DFT results

| crystal | case | functional | remark | result |
|---|---|---|---|---|
| a-InGaZnO (In:Ga:Zn = 2:1:3) | In atom (bonded to 5 O; 3.78 Å from the defect) at an O vacancy (charge 0; the missing O was bonded to 2 In and 2 Zn; nearest metals Zn at 1.6 Å, In at 1.7 Å, In at 2.4 Å, Zn at 2.4 Å and Zn at 3.7 Å) | HSE06 on r²SCAN geometries | such values missed their lab check, which had only other elements; a learned potential made the glass | quadrupole coupling C_Q of ¹¹⁵In -284 MHz |
| amorphous InGaZnO₄ (a-InGaZnO₄) | In atom (bonded to 4 O; to 5 O without the defect; 2.75 Å from the defect) at an O vacancy (charge +2; the missing O was bonded to 2 In, 1 Ga and 1 Zn; nearest metals Zn at 2.5 Å, In at 2.5 Å, Ga at 2.7 Å, In at 2.8 Å and Zn at 3.1 Å) | HSE06 on r²SCAN geometries | such values missed their lab check, which had only other elements; a learned potential made the glass | quadrupole coupling C_Q of ¹¹⁵In -139 MHz |
| amorphous In₂O₃ (a-In₂O₃) | In atom (bonded to 5 O; 3.13 Å from the defect) at interstitial H (charge +1; as a hydroxyl; nearest metals In at 2.7 Å, In at 2.8 Å, In at 3.1 Å, In at 3.2 Å and In at 3.2 Å) | DFT (r2SCAN) | such values missed their lab check, which had only other elements; a learned potential made the glass; includes a lasting rearrangement of the glass; the sign means little, as η is near 1 | quadrupole coupling C_Q of ¹¹⁵In 128 MHz; field-gradient asymmetry η 0.94 |
| a-InGaZnO (In:Ga:Zn = 2:1:1) | In atom (with a share of the trapped electrons; neighbours O at 2.13, 2.22, 2.26 and 2.29 Å; nearest metal In at 2.87 Å; 1.71 Å from the defect) at an O vacancy (charge 0; the missing O was bonded to 3 In; nearest metals In at 1.7 Å, In at 1.9 Å, In at 2.3 Å, In at 3.1 Å and Ga at 3.3 Å) | DFT (r2SCAN) | such values missed their lab check, which had only other elements; a learned potential made the glass | quadrupole coupling C_Q of ¹¹⁵In -244 MHz; field-gradient asymmetry η 0.40 |
| a-InGaZnO (In:Ga:Zn = 5:1:3) | In atom (neighbours O at 2.04, 2.20, 2.21, 2.35 and 2.43 Å; H at 1.89 Å; nearest metal Zn at 3.18 Å; 1.89 Å from the defect) at an O vacancy holding one H (charge +1; as H on metal; the missing O was bonded to 3 In and 1 Zn; nearest metals Zn at 1.6 Å, In at 2.1 Å, In at 2.6 Å, Zn at 3.0 Å and In at 3.0 Å) | HSE06 on r²SCAN geometries | such values missed their lab check, which had only other elements; a learned potential made the glass | quadrupole coupling C_Q of ¹¹⁵In -295 MHz; field-gradient asymmetry η 0.68 |
| amorphous In-Zn oxide (In:Zn = 2:1) | In atom (bonded to 5 O; 2.84 Å from the defect) at an O vacancy holding one H (charge +1; as H on metal; the missing O was bonded to 3 In; nearest metals In at 2.0 Å, In at 2.1 Å, In at 2.8 Å, In at 3.3 Å and In at 3.7 Å) | HSE06 on r²SCAN geometries | such values missed their lab check, which had only other elements; a learned potential made the glass | quadrupole coupling C_Q of ¹¹⁵In 323 MHz |
| a-InGaZnO (In:Ga:Zn = 1:1:2) | In atom (bonded to 6 O at 2.12 to 2.48 Å), pristine structure from quench run 2 | r²SCAN with semicore states | such values missed their lab check, which had only other elements; a learned potential made the glass | quadrupole coupling C_Q of ¹¹⁵In -119 MHz |
| amorphous In-Zn-O with In:Zn = 1:1 | In atom (bonded to 5 O at 2.06 to 2.21 Å) (the lower in coupling of 2 such), pristine structure from quench run 2 | LAK on r²SCAN geometries | such values missed their lab check, which had only other elements; a learned potential made the glass | quadrupole coupling C_Q of ¹¹⁵In -224 MHz |
| amorphous In-Ga-Zn oxide (In:Ga:Zn = 10:1:1) | In atom (bonded to 5 O; 3.64 Å from the defect) at interstitial H (charge -1; as a hydroxyl; nearest metals In at 2.6 Å, Ga at 2.6 Å, Ga at 2.8 Å, In at 2.8 Å and In at 3.1 Å) | HSE06 on r²SCAN geometries | such values missed their lab check, which had only other elements; a learned potential made the glass; it may ionize in a larger cell; metals trap two of the electrons, and in HSE06 such forms are almost never as stable as charge +1; includes a lasting rearrangement of the glass | quadrupole coupling C_Q of ¹¹⁵In -345 MHz |
| a-InGaZnO (In:Ga:Zn = 4:1:1) | In atom (bonded to 5 O; to 6 O without the defect; 3.98 Å from the defect) at an O vacancy holding two H (charge +2; as one H on metal and a hydroxyl; the missing O was bonded to 3 In and 1 Ga; nearest metals In at 2.2 Å, In at 2.2 Å, In at 2.3 Å, Ga at 2.4 Å and In at 3.1 Å) | DFT (r2SCAN) | such values missed their lab check, which had only other elements; a learned potential made the glass; the sign means little, as η is near 1 | quadrupole coupling C_Q of ¹¹⁵In 236 MHz; field-gradient asymmetry η 0.99 |
| amorphous In-Ga-O with In:Ga = 1:1 | In atom (with a share of the trapped electrons; neighbours O at 2.14, 2.17, 2.20 and 2.32 Å; nearest metal In at 3.04 Å; 5.16 Å from the defect) at interstitial H (charge -1; as a hydroxyl; nearest metals In at 2.4 Å, Ga at 2.5 Å, In at 2.5 Å, In at 2.7 Å and Ga at 3.0 Å) | LAK on r²SCAN geometries | such values missed their lab check, which had only other elements; a learned potential made the glass; metals trap two of the electrons, and in HSE06 such forms are almost never as stable as charge +1; includes a lasting rearrangement of the glass | quadrupole coupling C_Q of ¹¹⁵In 345 MHz; field-gradient asymmetry η 0.24 |
| a-InGaZnO (In:Ga:Zn = 3:1:1) | In atom (bonded to 6 O; to 5 O without the defect; 3.31 Å from the defect) at an O vacancy (charge +2; the missing O was bonded to 3 In and 1 Ga; nearest metals Ga at 2.1 Å, In at 2.5 Å, In at 2.5 Å, In at 2.7 Å and In at 3.3 Å) | HSE06 on r²SCAN geometries | such values missed their lab check, which had only other elements; a learned potential made the glass | quadrupole coupling C_Q of ¹¹⁵In 273 MHz |
| amorphous In-Ga-O with In:Ga = 3:1 | In atom (bonded to 6 O at 2.08 to 2.34 Å) (the higher in coupling of 2 such), pristine structure from quench run 4 | r²SCAN with semicore states | such values missed their lab check, which had only other elements; a learned potential made the glass | quadrupole coupling C_Q of ¹¹⁵In 166 MHz |
| amorphous In-Zn oxide (In:Zn = 5:1) | In atom (bonded to 6 O; to 5 O without the defect; 3.43 Å from the defect) at interstitial H (charge -1; as H on metal; nearest metals In at 1.9 Å, In at 2.0 Å, In at 2.7 Å, In at 2.9 Å and In at 3.4 Å) | LAK on r²SCAN geometries | such values missed their lab check, which had only other elements; a learned potential made the glass; usually not the lowest form at this charge; includes a lasting rearrangement of the glass | quadrupole coupling C_Q of ¹¹⁵In 196 MHz |
| a-InGaZnO (In:Ga:Zn = 3:1:2) | In atom (neighbours O at 2.06, 2.16, 2.16, 2.18 and 2.28 Å; nearest metal Ga at 3.16 Å; 2.3 Å from the defect) at an O vacancy (charge +2; the missing O was bonded to 2 In, 1 Ga and 1 Zn; nearest metals In at 2.1 Å, In at 2.3 Å, Ga at 2.4 Å, Zn at 2.9 Å and Ga at 3.3 Å) | DFT (r2SCAN) | such values missed their lab check, which had only other elements; a learned potential made the glass; includes a lasting rearrangement of the glass | quadrupole coupling C_Q of ¹¹⁵In 409 MHz; field-gradient asymmetry η 0.32 |
| amorphous In-Ga-Zn oxide (In:Ga:Zn = 5:1:6) | In atom (bonded to 5 O; 2.57 Å from the defect) at an O vacancy holding two H (charge +2; as one H on metal and a hydroxyl; the missing O was bonded to 3 In; nearest metals In at 2.0 Å, In at 2.3 Å, In at 2.6 Å, In at 2.9 Å and In at 3.3 Å) | LAK on r²SCAN geometries | such values missed their lab check, which had only other elements; a learned potential made the glass | quadrupole coupling C_Q of ¹¹⁵In -197 MHz |